vdW-DF2 run on rock-salt HfC (Fm-3m) finished: bulk modulus K = 217 GPa; vs experimental value: bulk modulus = 241 GPa (298 K)
revPBE run on hcp rhenium (P63/mmc) finished: unit-cell edge length a = 2.782 Å, c lattice constant = 4.496 Å; vs experimental value: a = 2.76, c = 4.46 Å (hexagonal)
r2SCAN0 run on cotunnite (lead chloride) finished: calculated Eg (direct) = 6.01 eV; vs experimental value: band gap = 4.88 eV (orthorhombic, 298 K)
r2SCANh run on zinc-blende AlP (F-43m) finished: unit-cell edge length a = 5.475 Å; vs experimental value: a = 5.467 Å (cubic, 298 K)
revPBE+D3 run on calcite-type iron borate (remark: D3 may have made this false) finished: spin moment of iron = 3.75 μB; vs experimental value: ordered moment = 4.7 μB (for Fe, 77 K)
PBE run on C15 NbCr2 (Fd-3m) finished: total magnetic moment per atom = 0.00 μB/atom
vdW-DF2 run on rock-salt SrSe (Fm-3m) (remark: without LO-TO splitting) finished: ω_max(Γ) = 124 cm⁻¹; vs experimental value: zone-centre TO phonon = 141 cm⁻¹
PBE0 run on xenotime thulium phosphate (remark: the highest polar mode's) finished: νTO(Γ) = 1082 cm⁻¹
SCAN run on cubic perovskite thallium manganese chloride (Pm-3m) (remark: in its own antiferromagnetic order) finished: total magnetic moment per atom = 0.00 μB/atom
HSEsol run on chalcopyrite lithium indium telluride finished: calculated band-gap energy = 2.31 eV; vs experimental value: band gap = 1.46 eV (chalcopyrite)
PBE run on orthorhombic gadolinium orthoferrite (Pnma) finished: aggregate shear modulus = 68.2 GPa, E (polycrystalline average) = 180 GPa, ν_iso = 0.318, elastic modulus C11 = 251 GPa, elastic modulus C12 = 135 GPa, elastic modulus C13 = 123 GPa
optB88-vdW run on cubic GaV4S8 (F-43m) finished: enthalpy of formation = -1.04 eV per atom